Calculated properties

crystal; system; functional; remark; log10 θ_mol,eq (fractional, non-reactive) at 250 °C
a-SiO2 with an OH site density of 4.1 sites/nm²; "H2 adsorbed on a full inhibitor layer of (diethylamino)trimethylsilane (bound by SiMe3(NEt2) + H* → SiC3H9* + C4H11N; 2.8 per nm²), cell footprint 1.45 nm², gas pressure set to 10 Pa"; transition-state theory on ωB97M-V//r2SCAN+rVV10; "r2SCAN+rVV10 missed its lab check on layers' densities and losses; one patch of a glass that a learned potential made; the slab has a lower form"; -6.4
amorphous HfO2 with 6.7 OH per nm²; "(cyclopentadienyl)tris(dimethylamido)hafnium adsorbed on a full inhibitor layer of acetylacetone (enol) (bound by Hacac + OH* → C5H7O2* + H2O; 3.3 per nm²), less one molecule per cell,, 1.19 nm² cell, gas at 10 Pa"; transition-state theory on HSE06-D3(BJ)//r2SCAN+rVV10; "not checked against measurements; one patch of a glass that a learned potential made; with estimated vibrations"; -8.4
amorphous Al2O3 with 7.2 OH per nm²; iodoethane adsorbed, 1.11 nm² cell, gas at 10 Pa; transition-state theory on r2SCAN+rVV10; "not checked against measurements; one patch of a glass that a learned potential made; the slab has a lower form"; -6.9
pristine TiN(100); "(benzene)(1,3-cyclohexadiene)ruthenium adsorbed on a full inhibitor layer of acetylacetone (enol) (bound by Hacac → C5H7O2* + ½ H2; 3.4 per nm²), cell footprint 1.78 nm², gas pressure set to 10 Pa"; transition-state theory on optB88-vdW//r2SCAN+rVV10; "not checked against measurements; its electronic state is in doubt; with estimated vibrations"; -7.6